Simulation summary

SnGe2 (P3m1), (11-20)-oriented surface, d_slab = 4.3 Å, hydrogen termination by GGA-PBEsol -> IP 4.9 eV
corundum-type In2O3 (R-3c), (0001) surface, 7.2 Å film by HSE06@PBE -> IP 7.9 eV [experiment: In2O3 (Ia-3): ionisation energy 8.15 eV]
CdGePAs (R3m), (11-20)-oriented surface, d_slab = 4.1 Å by GGA-PBE -> IP 5.4 eV
Ga2AlP2As (Cm), (010) surface, 3.9 Å film by GGA-PBEsol -> IP 5.6 eV
wurtzite AlN (P63mc), (11-20) surface, 4.7 Å film by SCAN -> IP 5.6 eV [experiment: AlN (P63mc): ionisation energy 9.5 eV (air-exposed epitaxial film, unchanged after sputter and anneal, synchrotron ARUPS)]
In3Ga2P2As3 (R3m), (11-20)-oriented surface, d_slab = 6.3 Å by GGA-PBE -> IP 5.1 eV
SnSSe (Imma), (110)-oriented surface, d_slab = 5.3 Å by r2SCAN meta-GGA -> IP 5.9 eV
In5NP2As2 (R3m), (11-20)-oriented surface, d_slab = 4.2 Å by GGA-PBE -> IP 5.3 eV
ordered SnS1.5Se0.5 (Pm), nanosheet, thickness of 3 layers by DFT-LDA (remark: doubtful) -> IP 6.4 eV
In3PAsSb (Imm2), (100)-oriented surface, d_slab = 6.5 Å by r2SCAN meta-GGA -> IP 4.9 eV
MoSSe (Cm), nanosheet, thickness of 5 layers by vdW-DF (remark: doubtful) -> IP 5.3 eV
BiNbC2 (R3m), nanosheet, 1 layer thick by PBE+D3(BJ) (remark: doubtful) -> IP 5.8 eV